{"compound": "Mg2Al2S5", "space_group": "P-3m1, trigonal", "method": "r2SCAN+rVV10", "formation energy [eV per atom]": -1.4}
{"compound": "Ba7SrTi8O24", "space_group": "I4mm", "method": "HSE", "formation energy [eV per atom]": -3.2}
{"compound": "BiB3O6", "space_group": "C2, monoclinic", "method": "r2SCAN+rVV10", "formation energy [eV per atom]": -2.3}
{"compound": "Rb2EuF5", "space_group": "Pnma", "method": "r²SCAN", "formation energy [eV per atom]": -3.5}
{"compound": "MgGa", "space_group": "I41/a", "method": "r²SCAN", "formation energy [eV per atom]": -0.2, "measured": "formation enthalpy = -21.07 kJ/mol (derived from measured fusion and liquid mixing enthalpies, fusion and mixing calorimetry)"}
{"compound": "Sr2Pd2Sn", "space_group": "C2/c", "method": "r2SCAN+rVV10", "formation energy [eV per atom]": -0.8}
{"compound": "ordered Mg0.5Hg0.5O", "space_group": "R-3m, rhombohedral", "method": "r²SCAN", "formation energy [eV per atom]": -1.7}
{"compound": "Sc3Ni6Sn5", "space_group": "Immm, orthorhombic", "method": "r²SCAN", "formation energy [eV per atom]": -0.4}
{"compound": "ZnAl2Se2S2", "space_group": "C2", "method": "r2SCAN+rVV10", "formation energy [eV per atom]": -1.1}
{"compound": "BiB31N32", "space_group": "Imm2, orthorhombic", "method": "HSE06+D3", "formation energy [eV per atom]": -1.1}
{"compound": "LiSbS", "space_group": "P4/nmm, tetragonal", "method": "HSE06+D3", "formation energy [eV per atom]": -0.8}
{"compound": "Ca2Pt8P", "space_group": "Amm2, orthorhombic", "method": "r²SCAN", "formation energy [eV per atom]": -0.8}
{"compound": "Fe6PbGe", "space_group": "P4/mmm, tetragonal", "method": "r²SCAN", "formation energy [eV per atom]": 0.2}
{"compound": "Cs4TlBi3", "space_group": "Pmm2, orthorhombic", "method": "r²SCAN", "formation energy [eV per atom]": -0.5}
{"compound": "Pd2AgH2", "space_group": "I4/mmm, tetragonal", "method": "r²SCAN", "formation energy [eV per atom]": -0.1}
{"compound": "Zn2SnS4", "space_group": "I-42m, tetragonal", "method": "r²SCAN", "formation energy [eV per atom]": -0.7}